DFT results

At the PBEsol on HSE06 geometries level, a substitutional antimony impurity at the hafnium site (SbHf) in HfSiO4 [I4_1/amd] (defect charge 0, total spin 1/2, point symmetry close to D2d) (remark: this charge is never the stable one) shows a net spin on all the Hf atoms of 0.00 electrons, a net spin on all the O atoms of 0.64 electrons, a net spin on all the Sb atoms of 0.32 electrons and a net spin on all the Si atoms of 0.03 electrons.
At the DD-PBE0 on HSE06 geometries level, Si on Hf's site next to W on Hf's site in HfZrO4 [Pc] (polar orthorhombic phase, Hf and Zr in alternate (001) planes, charge -1, spin 3/2, about C1 symmetry) shows a net spin on all the Hf atoms of 0.04 electrons, a net spin on all the O atoms of 0.65 electrons, a net spin on all the Si atoms of 0.00 electrons, a net spin on all the W atoms of 2.17 electrons and a net spin on all the Zr atoms of 0.14 electrons.
At the HSE level, an indium–nitrogen defect pair (InHf–NO) in monoclinic HfO2 (+1 charge state, spin-1/2, at the O site with 3 Hf neighbors at an average distance of 2.08 Å, near-C1 symmetry) shows a net spin on all the Hf atoms of 0.01 electrons, a net spin on all the In atoms of 0.00 electrons, a net spin on all the N atoms of 0.79 electrons and a net spin on all the O atoms of 0.21 electrons.